Calculated properties

According to DD-PBE0 on HSE06 geometries, the vacancy–Se complex (VGa–SeAs) in zinc-blende GaAs [F-43m] (charge 0, spin 1, about Cs symmetry, nucleus: As with 3 Ga at 2.44 to 2.46 Å, with the most spin, mean of 2 alike) (remark: the ground state is unsure) has a ⁷⁵As NQCC of 52.4 MHz and a net unpaired spin inside the atomic Voronoi polyhedron of 0.385 electrons.